DFT results

thermal atomic layer deposition of iridium from Ir(cod)Cp and HCHO on the Ir(111) surface, doses: 10 Pa for 2 s then 100 Pa for 10 s, with 5 s purges, cod: 1,5-cyclooctadiene by a mean-field microkinetic model on rev-vdW-DF2 (worse than guessing on published processes) (remark: this model missed its lab check; the model has no sink for the precursor's carbon, so any that stays limits growth; no growth of Ir, with solid C favoured; that may be false, as this functional puts deposition too far uphill) -> net Ir growth per cycle (100 °C) 0.00 atoms/nm², net Ir growth per cycle (200 °C) 0.00 atoms/nm², net Ir growth per cycle (300 °C) 0.00 atoms/nm², net Ir growth per cycle (400 °C) 0.00 atoms/nm²